1. TaZrSb [No. 62]: r2SCAN E_f -0.51 eV/atom
2. BaSrO2 [R-3m]: r2SCAN+rVV10 E_f -2.92 eV/atom